We ran PET-OMat-S (machine-learned potential) on ordered CsNaS₀.₅Te₀.₅ (space group P4mm) (remark: without LO-TO splitting) and found that its highest phonon wavenumber at q = 0 (without LO–TO splitting) is 185 cm-1.